Calculations on ordered SnS0.4Se0.4Te0.2 (space group R3m) (biaxial ε_∥ = +1.2%, (10-10) plane) with r²SCAN yield a lowest Γ-point phonon frequency excluding acoustic modes (imaginary reported as negative) of 27.92 cm-1.

Calculations on ZrTe2 (space group R-3m) (biaxial ε_∥ = -0.5%, (0001) plane) with LDA yield a D(E) averaged from about 0.2 eV below to about 0.2 eV above E_F of 0.314 states/eV per atom, a Fermi-surface average of v_F of 4.727 10⁵ m/s, an E_strain of 0.287 meV atom⁻¹ and a mean in-plane stress (negative in compression) of -0.416 GPa.